Within HSE06 ΔSCF on r2SCAN geometries, calcium substituting for hafnium paired with fluorine substituting for oxygen in monoclinic HfO₂ [P2₁/c] (charge -1, on the O site with 3 Hf at 2.04 to 2.14 Å, atom: Hf with 6 O at 2.03 to 2.22 Å and 1 F at 2.09 Å, 2.1 Å from the defect) (remark: such values missed their lab check, which had only other elements; the frozen core may make Hf's shifts 10 to 20% too large) is found to have a core-level Hf 4f binding-energy shift (relative to the perfect crystal) of 0.13 eV.